DFT (r2SCAN) gives one impact of a neutral 50 eV Ar atom on (111)-oriented Si slab with each top Si atom singly terminated by Cl (incidence normal to the surface, impact site 0.1 Å from the uppermost Si atom, passing 0.10 Å from Cl sitting 2.1 Å above the top and 0.10 Å from Si sitting at the top, target at 0 K, taken at the strongest force on the projectile) (remark: not checked against measurements; one trajectory, not a mean) a potential energy with respect to the substrate at rest and the projectile at infinite separation of 26.82 eV.